Mn-Au-Ga compound MnAu2Ga [Pmmm], neutral Ga_Mn, pure-element reservoirs, 32-atom supercell / r2SCAN+rVV10 (remark: doubtful: it includes the strain energy of another functional's geometry) / formation energy 0.8 eV
indium gallium antimonide In6GaSb7 [P1], neutral Ga_i, pure-element reservoirs, 28-atom supercell / HSE06 (remark: doubtful: it includes the strain energy of another functional's geometry) / formation energy 1.7 eV
NaAg2SbBr6 [R3], neutral Br vacancy (site 1 of 2), 30-atom cell, from the pure elements / HSE06 (remark: doubtful: it includes the strain energy of another functional's geometry) / formation energy 2.2 eV
La-Ru-Ir-Pt compound La8RuIrPt2 [P2/m], neutral V_Pt, pure-element reservoirs, 24-atom supercell / vdW-DF-cx (remark: doubtful: it includes the strain energy of another functional's geometry) / formation energy 2.5 eV
Ti-Ru-Zn compound Ti5Ru4Zn [P4/mmm], neutral V_Ru (site 2 of 2), pure-element reservoirs, 40-atom supercell / OFR2 (remark: doubtful: it includes the strain energy of another functional's geometry) / formation energy 3.1 eV
ordered Hg0.25Zn0.75S [R3m], neutral V_Zn (site 6 of 6), pure-element reservoirs, 48-atom supercell / r2SCAN / formation energy 4.2 eV
hafnium niobium tin sulfide HfNbSn2S8, neutral Hf_Sn (site 1 of 2) in a sheet, pure-element reservoirs, 36-atom supercell / r2SCAN+D3(BJ)-ATM / formation energy -3.7 eV
magnesium lanthanum nickel germanide MgLa2Ni4Ge3 [P-4m2], neutral V_Ge (4-fold site), pure-element reservoirs, 30-atom supercell / PET-OMat-S (machine-learned potential) / formation energy 2.8 eV
RuAgO3 [Pmmm], neutral O interstitial, 30-atom cell, from the pure elements / r2SCAN / formation energy 1.6 eV
Sc-Pd-Ag compound ScPd14Ag [P4/mmm], neutral V_Pd (site 5 of 5), pure-element reservoirs, 32-atom supercell / r2SCAN / formation energy 1.3 eV
Ge3Si8Sn3 [P1], neutral Ge_Si (site 2 of 8), pure-element reservoirs, 42-atom supercell / r2SCAN (remark: doubtful: it includes the strain energy of another functional's geometry) / formation energy 0.0 eV
lanthanum nickel germanide LaNi6Ge4 [P-6m2], neutral N_i, pure-element reservoirs, 33-atom supercell / PBEsol / formation energy 1.3 eV